DFT results

Calculations on thermal TiSi2 ALD (first pulse: TiCl4, second pulse: Si2H6, substrate: Si-terminated TiSi2(111), Strukturbericht C54) (doses: 10 Pa for 2 s then 100 Pa for 10 s, with 5 s purges) with a mean-field microkinetic model on RPBE//rev-vdW-DF2 (worse than guessing on published processes) (remark: this model missed its lab check; some by-products' volatility is assumed; saturation is unsure, as dense layers rebuild the surface; no growth of TiSi2; that may be false, as this functional puts deposition too far uphill) yield a net areal density of Si atoms added per cycle at 100 °C of 0.00 atoms/nm², a net areal density of Ti atoms added per cycle at 100 °C of 0.00 atoms/nm², a net areal density of Si atoms added per cycle at 200 °C of 0.00 atoms/nm², a net areal density of Ti atoms added per cycle at 200 °C of 0.00 atoms/nm², a net areal density of Si atoms added per cycle at 300 °C of 0.00 atoms/nm² and a net areal density of Ti atoms added per cycle at 300 °C of 0.00 atoms/nm².
With a mean-field microkinetic model on RPBE//rev-vdW-DF2 (worse than guessing on published processes), we obtain for Ta(N(CH3)2)5/SiH4 thermal ALD of TaSi2 on Si-terminated TaSi2(10-12) (doses: 10 Pa for 2 s then 100 Pa for 10 s, with 5 s purges) (remark: this model missed its lab check; the model has no sink for the precursor's carbon, so any that stays limits growth; saturation is unsure, as dense layers rebuild the surface; no growth of TaSi2; that may be false, as this functional puts deposition too far uphill) a net areal density of Si atoms added per cycle at 400 °C of 0.00 atoms/nm² and a net areal density of Ta atoms added per cycle at 400 °C of 0.00 atoms/nm².
Calculations on thermal atomic layer deposition of WSi2 from W(CH3)6 followed by SiH3Cl on the Si-terminated (112) surface of tetragonal WSi2 (doses: 10 Pa for 2 s then 100 Pa for 10 s, with 5 s purges) with a mean-field microkinetic model on RPBE//rev-vdW-DF2 (worse than guessing on published processes) (remark: this model missed its lab check; growth from the precursor alone may be false; the model has no sink for the precursor's carbon, so any that stays limits growth; some by-products' volatility is assumed; saturation is unsure, as dense layers rebuild the surface; no growth of WSi2, with solid C favoured; that may be false, as this functional puts deposition too far uphill; not yet steady) yield a net areal density of Si atoms added per cycle at 400 °C of 0.0076 atoms/nm² and a net areal density of W atoms added per cycle at 400 °C of 0.00 atoms/nm².